DFT results

Tl2PbZrSe4 (C2/c, No. 15) by r2SCAN+rVV10 → formation energy -1.0 eV per atom
BaPt2ZnGa (I-4m2) by r²SCAN → formation energy -0.8 eV per atom
ordered Sc2Hf0.5Zr0.5 (C2/c, No. 15) by r²SCAN → formation energy 0.0 eV per atom
MnCuAu2 (I4/mmm, No. 139) by r²SCAN → formation energy -0.2 eV per atom
ordered CaTe0.75Se0.25 (Cmmm, No. 65) by r2SCAN+rVV10 → formation energy -2.0 eV per atom
Mg4Pd15Cu (P4/mmm, No. 123) by r²SCAN → formation energy -0.4 eV per atom
Bi2FePd3O8 (P-1) by r2SCAN+U → formation energy -1.1 eV per atom
ZrNi9Sn2 (P4/mmm, No. 123) by r²SCAN → formation energy -0.2 eV per atom
Tl3FeO6 (Cmc21, No. 36) by r²SCAN → formation energy -0.9 eV per atom
Mn4FeCo3 (Immm, No. 71) by r²SCAN → formation energy -0.2 eV per atom
Li2MnPuSe4 (P2/m, No. 10) by r²SCAN → formation energy -1.4 eV per atom
FrZn2Br5 (P21/m, No. 11) by r2SCAN+rVV10 → formation energy -1.2 eV per atom